First-principles data

Compound & System & Functional & Remark & Result \\
\hline
formation of Pt(CH$_3$)$_2$(NH$_2$)$_2$ from Pt(CH$_3$)$_2$ and N$_2$H$_4$ by gas-phase oxidative addition & - & transition-state theory with Eckart tunneling on CCSD(T)//ωB97X-D3(BJ) & the same calculation in ωB97M-V missed its lab check on rates; spin-contaminated; may be far slower at low pressure; its basis overbinds saddles with such heavy atoms, so the barrier is probably too low & log₁₀[k$_∞$(100 °C)/(cm³ molec⁻¹ s⁻¹)] -19.4; log₁₀[k$_∞$(200 °C)/(cm³ molec⁻¹ s⁻¹)] -18.3; log₁₀[k$_∞$(300 °C)/(cm³ molec⁻¹ s⁻¹)] -17.6; log₁₀[k$_∞$(400 °C)/(cm³ molec⁻¹ s⁻¹)] -17.0 \\
gas-phase reaction SiCl(CH3)3 + Si(OH)(OSiH3)3 → Si(CH3)3(OSi(OSiH3)3) + HCl & second reactant: a molecular model of a lone silanol; surface modeled: silica & transition-state theory with Eckart tunneling on ωB97M-V//ωB97X-D3(BJ) & not checked against measurements & log₁₀[k$_∞$(100 °C)/(cm³ molec⁻¹ s⁻¹)] -30.7; log₁₀[k$_∞$(200 °C)/(cm³ molec⁻¹ s⁻¹)] -27.7; log₁₀[k$_∞$(300 °C)/(cm³ molec⁻¹ s⁻¹)] -25.8; log₁₀[k$_∞$(400 °C)/(cm³ molec⁻¹ s⁻¹)] -24.4 \\
the gas-phase protolysis Ir(MeCp)(chd) + HI → Ir(chd)I + MeCpH & MeCpH: 1-methylcyclopentadiene, chd: 1,3-cyclohexadiene & transition-state theory with Eckart tunneling on r²SCAN-D4//ωB97X-D3(BJ) & the same calculation in ωB97M-V missed its lab check on rates & log₁₀[k$_∞$(100 °C)/(cm³ molec⁻¹ s⁻¹)] -23.1; log₁₀[k$_∞$(200 °C)/(cm³ molec⁻¹ s⁻¹)] -21.2; log₁₀[k$_∞$(300 °C)/(cm³ molec⁻¹ s⁻¹)] -19.9; log₁₀[k$_∞$(400 °C)/(cm³ molec⁻¹ s⁻¹)] -19.0 \\
reaction NbCl$_5$(g) + SiH$_4$(g) → Nb(SiH$_3$)Cl$_4$(g) + HCl(g) & - & transition-state theory with Eckart tunneling on CCSD(T)//ωB97X-D3(BJ) & not checked against measurements; its basis overbinds saddles with such heavy atoms, so the barrier is probably too low & log₁₀[k$_∞$(100 °C)/(cm³ molec⁻¹ s⁻¹)] -30.7; log₁₀[k$_∞$(200 °C)/(cm³ molec⁻¹ s⁻¹)] -26.8; log₁₀[k$_∞$(300 °C)/(cm³ molec⁻¹ s⁻¹)] -24.3; log₁₀[k$_∞$(400 °C)/(cm³ molec⁻¹ s⁻¹)] -22.5 \\
gas-phase abstraction Ni(tmeda)Cl2 + H → Ni(tmeda)Cl + HCl & tmeda: tetramethylethylenediamine & transition-state theory with Eckart tunneling on PW6B95-D3(BJ)//ωB97X-D3(BJ) & not checked against measurements; in ωB97M-V at 300 °C it's limited by collisions, so only an upper bound; overstated, as the saddle lies below the reactants & log₁₀[k$_∞$(100 °C)/(cm³ molec⁻¹ s⁻¹)] -8.7; log₁₀[k$_∞$(200 °C)/(cm³ molec⁻¹ s⁻¹)] -8.6; log₁₀[k$_∞$(300 °C)/(cm³ molec⁻¹ s⁻¹)] -8.6; log₁₀[k$_∞$(400 °C)/(cm³ molec⁻¹ s⁻¹)] -8.5 \\
formation of RhH(NH$_2$)Cl(CO) from RhCl(CO) and NH$_3$ by gas-phase oxidative addition & - & transition-state theory with Eckart tunneling on ωB97M-V//ωB97X-D3(BJ) & this method missed its lab check on rates; needs a change of spin, so may be far slower; may be far slower at low pressure & log₁₀ k$_∞$ at 100 °C (singlet PES, k$_∞$ in cm³ molec⁻¹ s⁻¹) -19.6; log₁₀ k$_∞$ at 200 °C (singlet PES, k$_∞$ in cm³ molec⁻¹ s⁻¹) -18.1; log₁₀ k$_∞$ at 300 °C (singlet PES, k$_∞$ in cm³ molec⁻¹ s⁻¹) -17.2; log₁₀ k$_∞$ at 400 °C (singlet PES, k$_∞$ in cm³ molec⁻¹ s⁻¹) -16.4 \\
formation of PtH(SiH$_3$)(CH$_3$)$_2$(CO)$_2$ from Pt(CH$_3$)$_2$(CO)$_2$ and SiH$_4$ by gas-phase oxidative addition & - & transition-state theory with Eckart tunneling on r²SCAN-D4//ωB97X-D3(BJ) & the same calculation in ωB97M-V missed its lab check on rates; may be far slower at low pressure & log₁₀[k$_∞$(100 °C)/(cm³ molec⁻¹ s⁻¹)] -25.2; log₁₀[k$_∞$(200 °C)/(cm³ molec⁻¹ s⁻¹)] -22.7; log₁₀[k$_∞$(300 °C)/(cm³ molec⁻¹ s⁻¹)] -21.1; log₁₀[k$_∞$(400 °C)/(cm³ molec⁻¹ s⁻¹)] -19.9 \\
abstraction reaction RhCl3 + CH3 → RhCl2 + CH3Cl in the gas phase & - & transition-state theory with Eckart tunneling on PBE0-D3(BJ)//ωB97X-D3(BJ) & not checked against measurements; in ωB97M-V at 300 °C it's limited by collisions, so only an upper bound; a ground state's spin is unsure; needs a change of spin, so may be far slower; overstated, as the saddle lies below the reactants & log10 of the doublet-path HPL rate coefficient (cm³/molecule/s) at 100 °C -9.2; log10 of the doublet-path HPL rate coefficient (cm³/molecule/s) at 200 °C -9.2; log10 of the doublet-path HPL rate coefficient (cm³/molecule/s) at 300 °C -9.1; log10 of the doublet-path HPL rate coefficient (cm³/molecule/s) at 400 °C -9.1 \\
the gas-phase reaction Si(CH3)2(N(CH3)2)2 + Si(OH)(OSiH3)3 → Si(CH3)2(N(CH3)2)(OSi(OSiH3)3) + HN(CH3)2 & second reactant: a molecular model of a lone silanol; surface modeled: silica & transition-state theory with Eckart tunneling on PBE0-D3(BJ)//ωB97X-D3(BJ) & not checked against measurements; part of the path wasn't followed, so the barrier may be higher & log₁₀[k$_∞$(100 °C)/(cm³ molec⁻¹ s⁻¹)] -22.1; log₁₀[k$_∞$(200 °C)/(cm³ molec⁻¹ s⁻¹)] -21.3; log₁₀[k$_∞$(300 °C)/(cm³ molec⁻¹ s⁻¹)] -20.8; log₁₀[k$_∞$(400 °C)/(cm³ molec⁻¹ s⁻¹)] -20.4 \\
gas-phase insertion pathway from SiCl$_4$ + SiCl$_2$ to Si$_2$Cl$_6$ & - & transition-state theory with Eckart tunneling on PBE0-D3(BJ)//ωB97X-D3(BJ) & the same calculation in ωB97M-V missed its lab check on rates; may be far slower at low pressure & log₁₀[k$_∞$(100 °C)/(cm³ molec⁻¹ s⁻¹)] -19.5; log₁₀[k$_∞$(200 °C)/(cm³ molec⁻¹ s⁻¹)] -18.5; log₁₀[k$_∞$(300 °C)/(cm³ molec⁻¹ s⁻¹)] -17.8; log₁₀[k$_∞$(400 °C)/(cm³ molec⁻¹ s⁻¹)] -17.3 \\
vapor-phase conversion of Rh(CH$_2$CHCH$_2$)$_3$ and Al(CH$_3$)$_2$Cl into Rh(CH$_2$CHCH$_2$)$_2$Cl and Al(CH$_2$CHCH$_2$)(CH$_3$)$_2$ by exchange of ligands & - & transition-state theory with Eckart tunneling on r²SCAN-D4//ωB97X-D3(BJ) & not checked against measurements; in ωB97M-V at 300 °C it's limited by the products' separation, so only an upper bound & log₁₀[k$_∞$(100 °C)/(cm³ molec⁻¹ s⁻¹)] -23.5; log₁₀[k$_∞$(200 °C)/(cm³ molec⁻¹ s⁻¹)] -20.2; log₁₀[k$_∞$(300 °C)/(cm³ molec⁻¹ s⁻¹)] -18.2; log₁₀[k$_∞$(400 °C)/(cm³ molec⁻¹ s⁻¹)] -17.5 \\
bimolecular gas-phase abstraction step H + SiCl$_4$ → SiCl$_3$ + HCl & - & transition-state theory with Eckart tunneling on PW6B95-D3(BJ)//ωB97X-D3(BJ) & - & log₁₀[k$_∞$(100 °C)/(cm³ molec⁻¹ s⁻¹)] -19.7; log₁₀[k$_∞$(200 °C)/(cm³ molec⁻¹ s⁻¹)] -17.7; log₁₀[k$_∞$(300 °C)/(cm³ molec⁻¹ s⁻¹)] -16.3; log₁₀[k$_∞$(400 °C)/(cm³ molec⁻¹ s⁻¹)] -15.4 \\
gas-phase abstraction Ru(C2H5)Cp(CO)2 + CH3 → Ru(C2H4)Cp(CO)2 + CH4 & - & transition-state theory with Eckart tunneling on r²SCAN-D4//ωB97X-D3(BJ) & not checked against measurements & log₁₀[k$_∞$(100 °C)/(cm³ molec⁻¹ s⁻¹)] -16.0; log₁₀[k$_∞$(200 °C)/(cm³ molec⁻¹ s⁻¹)] -15.5; log₁₀[k$_∞$(300 °C)/(cm³ molec⁻¹ s⁻¹)] -15.1; log₁₀[k$_∞$(400 °C)/(cm³ molec⁻¹ s⁻¹)] -14.8 \\
gas-phase silylation Ir(EtCp)(chd) + SiH4 → Ir(SiH3)(chd) + EtCpH & EtCpH: 1-ethylcyclopentadiene, chd: 1,3-cyclohexadiene & transition-state theory with Eckart tunneling on PBE0-D3(BJ)//ωB97X-D3(BJ) & not checked against measurements; in ωB97M-V at 300 °C it's limited by the products' separation, so only an upper bound; part of the path wasn't followed, so the barrier may be higher & log₁₀[k$_∞$(100 °C)/(cm³ molec⁻¹ s⁻¹)] -34.7; log₁₀[k$_∞$(200 °C)/(cm³ molec⁻¹ s⁻¹)] -28.7; log₁₀[k$_∞$(300 °C)/(cm³ molec⁻¹ s⁻¹)] -24.7; log₁₀[k$_∞$(400 °C)/(cm³ molec⁻¹ s⁻¹)] -22.0 \\
gas-phase reaction HfCpCl3 + cyclo[OSiH2OSiH2OSiH2] → Hf(OSiH2OSiH2OSiH2(cyclo[CHCHCHCHCH]))Cl3 & second reactant: a molecular model of a siloxane ring of three Si; surface modeled: silica & transition-state theory with Eckart tunneling on PW6B95-D3(BJ)//ωB97X-D3(BJ) & not checked against measurements & log₁₀[k$_∞$(100 °C)/(cm³ molec⁻¹ s⁻¹)] -41.0; log₁₀[k$_∞$(200 °C)/(cm³ molec⁻¹ s⁻¹)] -35.7; log₁₀[k$_∞$(300 °C)/(cm³ molec⁻¹ s⁻¹)] -32.3; log₁₀[k$_∞$(400 °C)/(cm³ molec⁻¹ s⁻¹)] -29.8 \\
oxidative-addition channel of the gas-phase Ir(acac)(CO)$_2$ + CH$_4$ reaction leading to IrH(acac)(CH$_3$)(CO)$_2$ & acac: acetylacetonate & transition-state theory with Eckart tunneling on ωB97M-V//ωB97X-D3(BJ) & this method missed its lab check on rates; may be far slower at low pressure & log₁₀[k$_∞$(100 °C)/(cm³ molec⁻¹ s⁻¹)] -35.3; log₁₀[k$_∞$(200 °C)/(cm³ molec⁻¹ s⁻¹)] -30.4; log₁₀[k$_∞$(300 °C)/(cm³ molec⁻¹ s⁻¹)] -27.2; log₁₀[k$_∞$(400 °C)/(cm³ molec⁻¹ s⁻¹)] -24.9 \\